Relaxed structures from a DFT study of Ta substituting for Ir at the Σ3 (111)[1-10] symmetric tilt grain boundary in CsCl-type IrAl

They can include metastable forms and reference structures, such as a clean host or a free molecule. Learned potentials proposed many of the starting structures, and made any amorphous part.

A periodic cell (Al64Ir63Ta), relaxed in r2SCAN:
128
Lattice="11.9744 0 0 0 11.9744 0 0 0 11.9744" pbc="T T T"
Ir 3.024 -0.001 0.001
Ir 5.986 0 0.001
Ir 8.947 0.001 0.001
Ta 11.973 0 0.001
Ir 3.007 3.008 0.001
Ir 5.985 2.996 0.001
Ir 8.964 3.01 0.001
Ir 11.973 3.028 0
Ir 2.995 5.987 0.001
Ir 5.986 5.987 0.001
Ir 8.976 5.988 0.001
Ir 11.973 5.987 0.001
Ir 11.973 8.947 0.001
Ir 3.008 8.965 0.001
Ir 5.986 8.979 0.001
Ir 8.965 8.966 0.001
Al 1.51 1.515 1.512
Al 4.488 1.49 1.49
Al 7.483 1.491 1.49
Al 10.461 1.516 1.512
Al 1.489 4.491 1.491
Al 4.49 4.492 1.498
Al 7.481 4.492 1.498
Al 10.483 4.491 1.491
Al 1.489 7.483 1.491
Al 4.49 7.483 1.498
Al 7.482 7.483 1.498
Al 10.483 7.483 1.491
Al 1.513 10.457 1.515
Al 4.488 10.484 1.49
Al 7.483 10.485 1.49
Al 10.462 10.46 1.512
Ir 0 0 3.026
Ir 3.007 0 3.009
Ir 5.986 0 2.996
Ir 8.965 0 3.009
Ir 2.994 2.995 2.996
Ir 5.986 2.993 2.994
Ir 8.977 2.995 2.996
Ir 11.973 3.009 3.009
Ir 2.992 5.987 2.994
Ir 5.986 5.987 2.997
Ir 8.98 5.988 2.994
Ir 11.973 5.987 2.997
Ir 2.994 8.979 2.997
Ir 5.986 8.982 2.994
Ir 8.978 8.98 2.996
Ir 11.973 8.965 3.01
Al 1.488 1.49 4.49
Al 4.49 1.497 4.492
Al 7.482 1.497 4.492
Al 10.484 1.49 4.49
Al 1.495 4.492 4.492
Al 4.488 4.49 4.49
Al 7.483 4.49 4.49
Al 10.476 4.492 4.492
Al 1.495 7.483 4.492
Al 4.488 7.484 4.491
Al 7.483 7.485 4.49
Al 10.476 7.483 4.492
Al 1.488 10.484 4.491
Al 4.49 10.477 4.492
Al 7.482 10.478 4.492
Al 10.484 10.485 4.49
Ir 2.994 0 5.989
Ir 5.986 0 5.988
Ir 8.978 0.001 5.988
Ir 11.973 0 5.988
Ir 2.991 2.993 5.988
Ir 5.986 2.995 5.988
Ir 8.98 2.993 5.988
Ir 11.973 2.996 5.988
Ir 2.994 5.987 5.988
Ir 5.986 5.987 5.988
Ir 8.977 5.988 5.988
Ir 11.973 5.987 5.988
Ir 2.991 8.982 5.988
Ir 5.986 8.979 5.988
Ir 8.98 8.982 5.988
Ir 11.973 8.979 5.988
Al 1.487 1.49 7.486
Al 4.49 1.497 7.484
Al 7.481 1.497 7.484
Al 10.483 1.491 7.485
Al 1.495 4.492 7.484
Al 4.488 4.49 7.486
Al 7.483 4.491 7.485
Al 10.476 4.492 7.484
Al 1.495 7.483 7.484
Al 4.488 7.485 7.486
Al 7.483 7.485 7.486
Al 10.476 7.483 7.484
Al 1.488 10.485 7.486
Al 4.49 10.477 7.484
Al 7.482 10.478 7.484
Al 10.483 10.485 7.486
Ir 3.006 0 8.967
Ir 5.986 0 8.98
Ir 8.964 0.001 8.967
Ir 11.971 0.001 8.95
Ir 2.994 2.995 8.98
Ir 5.985 2.993 8.982
Ir 8.977 2.996 8.979
Ir 11.973 3.01 8.966
Ir 2.992 5.987 8.982
Ir 5.986 5.988 8.979
Ir 8.98 5.988 8.982
Ir 11.973 5.988 8.979
Ir 2.994 8.979 8.98
Ir 5.986 8.982 8.982
Ir 8.977 8.98 8.98
Ir 11.973 8.966 8.967
Al 1.51 1.515 10.464
Al 4.488 1.49 10.486
Al 7.483 1.49 10.486
Al 10.458 1.518 10.461
Al 1.489 4.492 10.485
Al 4.49 4.492 10.478
Al 7.481 4.492 10.478
Al 10.483 4.492 10.485
Al 1.489 7.483 10.485
Al 4.49 7.483 10.479
Al 7.482 7.483 10.479
Al 10.482 7.483 10.485
Al 1.51 10.459 10.464
Al 4.488 10.484 10.486
Al 7.483 10.485 10.486
Al 10.461 10.46 10.464

A periodic cell (Al64Ir63Ta, net moment 2.3 μB), relaxed in r2SCAN:
128
Lattice="11.9744 0 0 0 11.9744 0 0 0 11.9744" pbc="T T T"
Ir 3.003 0 0
Ir 5.986 0 0.001
Ir 8.968 0.001 0.001
Ta 11.973 0 0.001
Ir 3.007 3.009 0.001
Ir 5.986 2.996 0.001
Ir 8.964 3.01 0.001
Ir 11.973 3.005 0.001
Ir 2.994 5.987 0.001
Ir 5.986 5.987 0.001
Ir 8.977 5.988 0.001
Ir 11.973 5.987 0.001
Ir 3.007 8.965 0.001
Ir 5.986 8.979 0.001
Ir 8.964 8.966 0.001
Ir 11.973 8.97 0.001
Al 1.525 1.528 1.527
Al 4.489 1.491 1.491
Al 7.482 1.492 1.491
Al 10.446 1.528 1.528
Al 1.49 4.492 1.492
Al 4.491 4.493 1.498
Al 7.48 4.493 1.498
Al 10.482 4.492 1.492
Al 1.489 7.483 1.492
Al 4.491 7.482 1.498
Al 7.481 7.482 1.498
Al 10.482 7.483 1.492
Al 1.525 10.446 1.528
Al 10.446 10.447 1.527
Al 4.489 10.484 1.491
Al 7.482 10.484 1.492
Ir -0.001 0 3.006
Ir 3.007 0 3.009
Ir 5.986 0 2.996
Ir 8.964 0 3.01
Ir 2.997 2.999 3
Ir 5.986 2.994 2.994
Ir 8.974 2.999 3
Ir 11.973 3.009 3.01
Ir 2.992 5.987 2.994
Ir 5.986 5.987 2.996
Ir 8.979 5.988 2.994
Ir 11.973 5.987 2.996
Ir 2.998 8.976 3
Ir 5.986 8.981 2.994
Ir 8.974 8.976 3
Ir 11.973 8.965 3.01
Al 1.489 1.491 4.492
Al 4.491 1.498 4.494
Al 7.48 1.498 4.494
Al 10.482 1.491 4.492
Al 1.496 4.493 4.493
Al 4.49 4.492 4.492
Al 7.481 4.492 4.492
Al 10.476 4.493 4.493
Al 1.496 7.482 4.493
Al 4.49 7.483 4.492
Al 7.481 7.483 4.492
Al 10.476 7.482 4.493
Al 1.489 10.484 4.492
Al 4.491 10.477 4.494
Al 7.48 10.477 4.494
Al 10.483 10.484 4.492
Ir 2.993 0 5.988
Ir 5.986 0 5.988
Ir 8.978 0 5.988
Ir 11.973 0 5.988
Ir 2.991 2.993 5.988
Ir 5.986 2.995 5.988
Ir 8.98 2.994 5.988
Ir 11.973 2.996 5.988
Ir 2.994 5.987 5.988
Ir 5.986 5.987 5.988
Ir 8.978 5.988 5.988
Ir 11.973 5.987 5.988
Ir 2.992 8.981 5.988
Ir 5.986 8.979 5.988
Ir 8.98 8.982 5.988
Ir 11.973 8.979 5.988
Al 1.489 1.491 7.484
Al 4.491 1.498 7.482
Al 7.48 1.498 7.483
Al 10.482 1.491 7.484
Al 1.496 4.493 7.483
Al 4.49 4.492 7.484
Al 7.481 4.492 7.484
Al 10.475 4.493 7.483
Al 1.496 7.482 7.483
Al 4.49 7.483 7.484
Al 7.481 7.483 7.484
Al 10.475 7.482 7.483
Al 1.489 10.484 7.484
Al 4.491 10.477 7.482
Al 7.48 10.477 7.483
Al 10.482 10.484 7.484
Ir 3.007 0 8.966
Ir 5.986 0 8.98
Ir 8.964 0 8.967
Ir 11.973 0 8.971
Ir 2.997 2.999 8.976
Ir 5.986 2.994 8.982
Ir 8.974 2.999 8.976
Ir 11.973 3.01 8.966
Ir 2.992 5.987 8.982
Ir 5.986 5.988 8.98
Ir 8.979 5.988 8.982
Ir 11.973 5.988 8.98
Ir 2.998 8.976 8.976
Ir 5.986 8.981 8.982
Ir 8.974 8.976 8.976
Ir 11.973 8.966 8.966
Al 1.525 1.528 10.449
Al 10.446 1.529 10.448
Al 1.525 10.447 10.448
Al 10.446 10.447 10.449
Al 4.49 1.491 10.485
Al 7.482 1.491 10.485
Al 1.489 4.492 10.484
Al 4.491 4.493 10.478
Al 7.48 4.493 10.478
Al 10.482 4.492 10.484
Al 1.489 7.483 10.484
Al 4.491 7.482 10.478
Al 7.481 7.482 10.478
Al 10.482 7.483 10.484
Al 4.49 10.483 10.485
Al 7.482 10.484 10.485

A periodic cell (Al64Ir63Ta), relaxed in r2SCAN with the first 20 atoms held:
128
Lattice="8.4672 0 0 4.2336 7.3328 0 0 0 28.9184" pbc="T T T"
Al 3.175 0.611 0
Al 7.409 0.611 0
Al 5.292 4.277 0
Al 9.526 4.277 0
Ir 3.175 3.055 1.289
Ir 7.409 3.055 1.289
Ir 5.292 6.722 1.289
Ir 9.526 6.722 1.289
Al 1.058 1.833 1.959
Al 5.292 1.833 1.959
Al 3.175 5.5 1.959
Al 7.409 5.5 1.959
Al 1.058 1.833 26.959
Al 5.292 1.833 26.959
Al 3.175 5.5 26.959
Al 7.409 5.5 26.959
Ir 3.175 3.055 27.63
Ir 7.409 3.055 27.63
Ir 5.292 6.722 27.63
Ir 9.526 6.722 27.63
Ir 3.174 0.611 2.966
Ir 7.408 0.61 2.969
Ir 5.29 4.276 2.965
Ir 9.526 4.276 2.965
Al 3.175 3.055 3.785
Al 7.408 3.054 3.781
Al 5.291 6.721 3.781
Al 9.526 6.721 3.781
Ir 1.058 1.832 4.66
Ir 5.292 1.832 4.661
Ir 3.175 5.499 4.661
Ir 7.408 5.499 4.654
Al 3.175 0.612 5.481
Al 7.409 0.61 5.488
Al 5.29 4.275 5.481
Al 9.527 4.276 5.481
Ir 3.175 3.054 6.382
Ir 7.409 3.054 6.372
Ir 5.292 6.72 6.372
Ir 9.525 6.72 6.373
Al 1.058 1.831 7.23
Al 5.293 1.831 7.23
Al 3.175 5.499 7.23
Al 7.409 5.498 7.21
Ir 3.175 0.611 8.067
Ir 7.409 0.61 8.086
Ir 5.291 4.276 8.067
Ir 9.527 4.275 8.067
Al 7.41 3.038 8.957
Al 3.176 3.054 9.005
Al 5.279 6.728 8.957
Al 9.54 6.728 8.957
Ir 1.08 1.844 9.819
Ir 5.273 1.843 9.82
Ir 3.176 5.476 9.82
Ir 7.409 5.498 9.771
Al 3.177 0.57 10.61
Al 5.327 4.296 10.611
Al 9.492 4.297 10.61
Al 7.41 0.61 10.674
Ir 7.411 3.065 11.493
Ir 5.302 6.716 11.493
Ir 9.518 6.716 11.494
Ta 3.175 3.053 11.905
Al 7.411 5.499 12.464
Al 5.429 1.755 12.55
Al 9.389 1.753 12.55
Al 11.644 5.655 12.55
Ir 3.175 0.685 13.092
Ir 5.229 4.239 13.091
Ir 9.591 4.238 13.092
Ir 7.409 0.609 13.218
Al 7.414 3.111 14.536
Al 5.345 6.697 14.537
Al 9.483 6.697 14.538
Al 3.183 3.06 14.736
Ir 3.181 0.611 15.743
Ir 5.305 4.286 15.742
Ir 9.528 4.284 15.742
Ir 7.415 0.615 15.776
Al 1.061 1.835 16.436
Al 5.302 1.836 16.436
Al 3.182 5.508 16.437
Al 7.416 5.504 16.405
Ir 3.182 3.06 17.436
Ir 7.416 3.058 17.434
Ir 5.298 6.728 17.434
Ir 9.535 6.728 17.434
Al 3.182 0.613 18.245
Al 5.301 4.284 18.245
Al 9.53 4.284 18.245
Al 7.416 0.616 18.265
Ir 1.066 1.839 19.129
Ir 5.296 1.839 19.129
Ir 3.181 5.502 19.129
Ir 7.415 5.504 19.122
Al 3.181 3.06 19.965
Al 7.415 3.061 19.958
Al 5.299 6.726 19.958
Al 9.53 6.725 19.958
Ir 3.18 0.614 20.842
Ir 7.414 0.615 20.844
Ir 5.297 4.281 20.842
Ir 9.53 4.281 20.842
Al 1.062 1.836 21.696
Al 5.297 1.836 21.696
Al 3.18 5.503 21.696
Al 7.413 5.503 21.693
Ir 3.179 3.058 22.547
Ir 7.412 3.059 22.546
Ir 5.296 6.724 22.546
Ir 9.529 6.724 22.546
Al 3.178 0.613 23.432
Al 7.412 0.613 23.433
Al 5.295 4.28 23.433
Al 9.528 4.28 23.432
Ir 1.061 1.835 24.261
Ir 5.294 1.835 24.261
Ir 3.177 5.501 24.261
Ir 7.411 5.501 24.26
Al 3.177 3.057 25.137
Al 7.41 3.057 25.136
Al 5.294 6.723 25.136
Al 9.527 6.723 25.136
Ir 3.176 0.612 25.952
Ir 7.409 0.612 25.952
Ir 5.293 4.278 25.953
Ir 9.526 4.278 25.952

A periodic cell (Al64Ir63Ta), relaxed in r2SCAN with the first 20 atoms held:
128
Lattice="8.4672 0 0 4.2336 7.3328 0 0 0 28.9184" pbc="T T T"
Al 3.175 0.611 0
Al 7.409 0.611 0
Al 5.292 4.277 0
Al 9.526 4.277 0
Ir 3.175 3.055 1.289
Ir 7.409 3.055 1.289
Ir 5.292 6.722 1.289
Ir 9.526 6.722 1.289
Al 1.058 1.833 1.959
Al 5.292 1.833 1.959
Al 3.175 5.5 1.959
Al 7.409 5.5 1.959
Al 1.058 1.833 26.959
Al 5.292 1.833 26.959
Al 3.175 5.5 26.959
Al 7.409 5.5 26.959
Ir 3.175 3.055 27.63
Ir 7.409 3.055 27.63
Ir 5.292 6.722 27.63
Ir 9.526 6.722 27.63
Ir 3.175 0.611 2.961
Ir 7.408 0.611 2.969
Ir 5.291 4.277 2.968
Ir 9.526 4.278 2.969
Al 3.176 3.057 3.783
Al 7.409 3.056 3.776
Al 5.291 6.721 3.783
Al 9.527 6.721 3.783
Ir 5.293 1.834 4.657
Ir 9.525 1.834 4.658
Ir 3.176 5.5 4.66
Ir 7.409 5.499 4.657
Al 3.176 0.612 5.463
Al 7.409 0.608 5.487
Al 5.289 4.28 5.487
Al 9.53 4.28 5.487
Ir 3.176 3.059 6.378
Ir 7.41 3.056 6.365
Ir 5.291 6.721 6.378
Ir 9.529 6.721 6.378
Al 5.297 1.836 7.216
Al 9.523 1.836 7.217
Al 3.177 5.5 7.223
Al 7.41 5.496 7.217
Ir 3.177 0.612 8.028
Ir 7.41 0.611 8.088
Ir 5.293 4.279 8.088
Ir 9.528 4.279 8.089
Al 7.41 3.056 8.921
Al 3.177 3.063 8.991
Al 5.287 6.719 8.99
Al 9.533 6.719 8.991
Ir 1.062 1.833 9.789
Ir 5.292 1.833 9.79
Ir 3.177 5.5 9.813
Ir 7.41 5.502 9.789
Al 3.176 0.612 10.476
Al 7.411 0.561 10.686
Al 5.25 4.305 10.686
Al 9.572 4.304 10.686
Ir 7.412 3.057 11.404
Ir 3.178 2.925 11.625
Ir 5.405 6.787 11.623
Ir 9.413 6.789 11.625
Al 5.47 1.936 12.455
Al 9.354 1.932 12.458
Al 7.409 5.302 12.459
Al 3.176 5.5 12.474
Ta 3.18 0.614 13.111
Ir 7.41 0.603 13.177
Ir 5.285 4.283 13.177
Ir 9.534 4.282 13.176
Al 7.415 3.059 14.577
Al 3.18 3.215 14.591
Al 5.162 6.647 14.59
Al 9.666 6.646 14.591
Ir 3.18 0.614 15.589
Ir 7.414 0.62 15.801
Ir 5.303 4.278 15.801
Ir 9.526 4.278 15.801
Al 1.073 1.83 16.405
Al 5.288 1.831 16.404
Al 7.414 5.513 16.405
Al 3.18 5.503 16.477
Ir 3.18 3.033 17.434
Ir 7.414 3.058 17.447
Ir 5.319 6.737 17.434
Ir 9.509 6.737 17.434
Al 3.18 0.614 18.233
Al 7.413 0.619 18.272
Al 5.302 4.277 18.272
Al 9.526 4.277 18.272
Ir 1.067 1.833 19.131
Ir 5.292 1.833 19.131
Ir 3.18 5.502 19.132
Ir 7.413 5.507 19.131
Al 3.179 3.055 19.963
Al 7.413 3.058 19.962
Al 5.298 6.725 19.963
Al 9.527 6.725 19.963
Ir 3.179 0.613 20.846
Ir 7.412 0.612 20.849
Ir 5.294 4.28 20.849
Ir 9.53 4.28 20.849
Al 1.062 1.835 21.696
Al 5.295 1.835 21.696
Al 3.178 5.501 21.702
Al 7.412 5.502 21.696
Ir 7.411 3.057 22.55
Ir 3.178 3.057 22.55
Ir 5.294 6.723 22.55
Ir 9.529 6.723 22.55
Al 3.177 0.612 23.433
Al 7.411 0.613 23.436
Al 5.294 4.279 23.436
Al 9.527 4.279 23.436
Ir 1.06 1.834 24.263
Ir 5.293 1.834 24.263
Ir 3.177 5.5 24.265
Ir 7.41 5.501 24.263
Al 3.176 3.056 25.138
Al 7.41 3.056 25.137
Al 5.294 6.723 25.138
Al 9.526 6.723 25.138
Ir 3.176 0.611 25.954
Ir 7.409 0.612 25.954
Ir 5.293 4.277 25.954
Ir 9.526 4.278 25.954

A slab (Al64Ir63Ta), relaxed in r2SCAN with the first 20 atoms held:
128
Lattice="8.4672 0 0 4.2336 7.3328 0 0 0 40.12" pbc="T T F"
Al 5.289 1.839 17.598
Al 9.523 1.839 17.598
Al 7.406 5.506 17.598
Al 11.639 5.506 17.598
Ir 3.172 3.061 18.259
Ir 7.406 3.061 18.259
Ir 5.289 6.728 18.259
Ir 9.523 6.728 18.259
Al 3.172 0.617 19.563
Al 7.406 0.617 19.563
Al 5.289 4.283 19.563
Al 9.523 4.283 19.563
Ir 3.172 3.061 20.841
Ir 7.406 3.061 20.841
Ir 5.289 6.728 20.841
Ir 9.523 6.728 20.841
Al 5.289 1.839 21.519
Al 9.523 1.839 21.519
Al 7.406 5.506 21.519
Al 11.639 5.506 21.519
Ir 5.289 4.277 6.342
Ir 3.313 0.532 6.573
Ir 7.265 0.532 6.573
Ir 9.523 4.443 6.572
Al 5.289 2.014 6.935
Al 3.328 5.413 6.922
Al 7.25 5.413 6.922
Al 9.523 1.836 7.153
Ta 9.523 6.723 7.627
Ir 3.153 3.05 8.024
Ir 7.426 3.05 8.024
Ir 5.289 6.745 8.024
Al 5.289 4.281 8.815
Al 3.127 0.641 8.953
Al 7.451 0.641 8.953
Al 9.523 4.229 8.954
Ir 5.289 1.809 9.718
Ir 7.431 5.519 9.718
Ir 11.614 5.519 9.717
Ir 9.523 1.837 9.803
Al 9.523 6.726 10.546
Al 3.196 3.074 10.564
Al 7.383 3.074 10.564
Al 5.289 6.699 10.564
Ir 3.172 0.616 11.489
Ir 7.407 0.616 11.489
Ir 5.289 4.282 11.458
Ir 9.523 4.281 11.49
Al 5.289 1.841 12.307
Al 9.523 1.838 12.347
Al 7.404 5.503 12.306
Al 11.642 5.503 12.306
Ir 3.173 3.061 13.174
Ir 7.405 3.061 13.175
Ir 5.289 6.726 13.174
Ir 9.523 6.727 13.17
Al 3.174 0.616 14.067
Al 7.404 0.616 14.067
Al 5.289 4.283 14.053
Al 9.523 4.285 14.067
Ir 5.289 1.84 14.886
Ir 9.523 1.839 14.897
Ir 7.405 5.505 14.886
Ir 11.64 5.505 14.886
Al 3.174 3.062 15.764
Al 7.404 3.062 15.764
Al 5.289 6.726 15.764
Al 9.523 6.727 15.762
Ir 3.173 0.617 16.582
Ir 7.405 0.617 16.582
Ir 5.289 4.284 16.578
Ir 9.523 4.285 16.582
Ir 3.172 0.617 22.522
Ir 7.406 0.617 22.522
Ir 5.289 4.283 22.521
Ir 9.523 4.283 22.522
Al 3.172 3.06 23.339
Al 7.406 3.06 23.339
Al 5.289 6.726 23.339
Al 9.523 6.726 23.339
Ir 5.289 1.838 24.214
Ir 9.523 1.838 24.214
Ir 7.406 5.504 24.214
Ir 11.639 5.504 24.214
Al 3.172 0.615 25.048
Al 7.406 0.615 25.048
Al 5.289 4.281 25.048
Al 9.523 4.281 25.048
Ir 3.172 3.058 25.925
Ir 7.406 3.058 25.925
Ir 5.289 6.725 25.925
Ir 9.523 6.725 25.925
Al 5.289 1.836 26.792
Al 9.523 1.836 26.792
Al 7.406 5.502 26.792
Al 11.639 5.502 26.792
Ir 3.172 0.613 27.633
Ir 7.406 0.613 27.633
Ir 5.289 4.279 27.633
Ir 9.523 4.279 27.633
Al 3.172 3.057 28.51
Al 7.406 3.057 28.51
Al 5.289 6.723 28.51
Al 9.523 6.723 28.51
Ir 5.289 1.833 29.348
Ir 9.523 1.833 29.348
Ir 7.406 5.5 29.348
Ir 11.639 5.5 29.348
Al 3.172 0.612 30.261
Al 7.406 0.612 30.261
Al 5.289 4.278 30.261
Al 9.523 4.278 30.261
Ir 3.172 3.055 31.019
Ir 7.406 3.055 31.019
Ir 5.289 6.722 31.019
Ir 9.523 6.722 31.019
Al 5.289 1.835 32.159
Al 9.523 1.835 32.159
Al 7.406 5.501 32.159
Al 11.639 5.501 32.159
Ir 3.172 0.613 32.749
Ir 7.406 0.613 32.749
Ir 5.289 4.28 32.749
Ir 9.523 4.28 32.749
Al 3.172 3.054 33.625
Al 7.406 3.054 33.625
Al 5.289 6.721 33.625
Al 9.523 6.721 33.625
